First-principles data

HfAl4C4 [P63mc], temperature: 300 / Boltzmann equation in the hybrid HSE06 / mean phonon thermal conductivity at 300 K from Boltzmann transport with the HSE06 hybrid functional: 19.29 W/(m·K) / lowest directional lattice thermal conductivity at 300 K from the Boltzmann transport equation with HSE06: 8.65 W/(m·K) / max-to-min anisotropy ratio of the phonon thermal conductivity at 300 K from HSE06 BTE calculations: 2.85 / average phonon linewidth as a percentage of frequency at 300 K from a BTE calculation at the HSE06 level: 1.02 % / HSE06 BTE fraction of phonon thermal conductivity arising from intermode tunneling at 300 K: 1.17 %
Zr₅Ti₃Tc(213̄1) slab [R3] / DFT (r2SCAN) / surface formation energy: 1.88 J m⁻²
ScZrTc₃Ru [P6₃mc] / DFT (r2SCAN) / formation enthalpy: -0.40 eV atom⁻¹
Pr22ThOs7Tl4 [P63mc] / DFT (r2SCAN) / volume per atom: 29.5 Å3/atom
MgCu₂Ge [P6₃/mmc] / DFT (r2SCAN) / bulk resistivity at room temperature: 17.6 μΩ cm
Au₃VTe₄ [P4̄3m] / r2SCAN+rVV10 / ρ_calc: 8.12 g cm⁻³ / formation energy ΔE_cp relative to the most competing phases: 104 meV/atom / cohesion energy: 3.44 eV atom⁻¹
In₃AsP₂ [Imm2], wavelength: 670, thickness: 2000, diameter: 20, bias: 3, gap: HSE06, bands: semilocal, hole mobility: 500 / a device simulation on DFT inputs (remark: with an input set by hand) / photodiode hole mobility μ_h: 500.0 cm²/Vs
OsO₂Br₂ [I4/mmm] / r2SCAN+rVV10 / net magnetic moment μ: 0.00 μ_B/atom
scandium carbodiimide [R3̄c] / DFT (r2SCAN) / incompressibility: 88 GPa
Sr₂Ir₂O₇ [Fd3̄m] / DFT (r2SCAN) / absorption length at 30.4 nm (TDDFT): 13.3 nm / absorption length at 58.4 nm (TDDFT): 9.3 nm / TDDFT reflectance at 30.4 nm: 2.03 % / TDDFT reflectance at 58.4 nm: 5.6 %
Ca₃P₂F₄ [Pmm2] / DFT (r2SCAN) / volume per atom: 16.4 Å3/atom
Bi₂Sb₂C₃H₆Te₅Cl₂ [P1] / DFT (r2SCAN) / ρ_calc: 4.97 g cm⁻³ / formation energy ΔE_cp relative to the most competing phases: 23 meV/atom / cohesion energy: 3.33 eV atom⁻¹
TaW₂GeSi₅(131) slab [C2] / DFT (r2SCAN) / surface formation energy: 1.86 J m⁻²
Pb₂FeRuO₆ [I4mm] / hybrid DFT (HSE06) / maximum local magnetic moment: 3.79 μB / saturation magnetisation μ_0M_s: 0.00 T
Sr3Pb2Ti6SnO18 [Amm2] / DFT (r2SCAN) / net magnetic moment μ: 0.00 μ_B/atom
Li₂Ca₂Cu₃Zn₁₂(011̄2) slab [R3̄m] / DFT (r2SCAN) / surface formation energy: 1.15 J m⁻²
Cd₂Al₂Te₅ [C2] / r2SCAN+rVV10 / incompressibility: 32 GPa
dysprosium nickel borocarbide [I4/mmm] / DFT (r2SCAN) / incompressibility: 197 GPa [expt.: bulk modulus = 200 GPa]
langasite Ba₃Fe₃TaSi₂O₁₄ / r2SCAN+U / formation enthalpy: -2.82 eV atom⁻¹
BaZnGa [P6̄m2] / DFT (r2SCAN) / incompressibility: 37 GPa
beta-V2O5 [P21/m] / r2SCAN+rVV10 / sliding barrier ΔE_slide: 14.11 meV/Å² / interlayer sliding barrier (at the harder gap if there are two): 14.11 meV/Å²
MgAl₂SiAs₄(010) slab [Pmn2₁] / DFT (r2SCAN) / VBM depth below vacuum: 5.63 eV
LaO(O₂) [Cmcm] / r2SCAN+rVV10 / ρ_calc: 5.86 g cm⁻³ / formation energy ΔE_cp relative to the most competing phases: 43 meV/atom / cohesion energy: 5.57 eV atom⁻¹
In₂SnTe₂Se₂(0001) slab [P3̄m1] / r2SCAN+rVV10 / surface formation energy: 0.12 J m⁻²